Simulation summary

PBE0-D3(BJ) run on gaseous Mn(iPr-fmd)2, iPr-fmd: N,N'-diisopropylformamidinato finished: Mn-N distance (centre to ligand) = 2.112 Å, intrinsic atomic orbital charge on the central Mn = 1.29 e, Bader charge on the central Mn = 1.41 e